DFT results

1. Sr2InHfO6 in P21/c: DFT-r2SCAN bulk modulus K 137 GPa
2. Ba<sub>2</sub>AgAu<sub>3</sub>Zn<sub>4</sub> in P-4m2, No. 115: DFT-r2SCAN bulk modulus K 63 GPa
3. ScTi3Rh4 in P4/mmm: DFT-r2SCAN bulk modulus K 184 GPa
4. Sc<sub>4</sub>Pd<sub>2</sub>AuZn in R-3m, No. 166: DFT-r2SCAN bulk modulus K 108 GPa
5. BaIrCuGa in R3m: DFT-r2SCAN bulk modulus K 72 GPa
6. LaPt<sub>2</sub>Al<sub>3</sub> in P6/mmm, No. 191: DFT-r2SCAN bulk modulus K 130 GPa
7. SrY<sub>2</sub>Te<sub>4</sub> in Cmcm, No. 63: r2SCAN+rVV10 bulk modulus K 45 GPa
8. Cr<sub>2</sub>C (dichromium carbide) in Pnnm, No. 58: DFT-r2SCAN bulk modulus K 129 GPa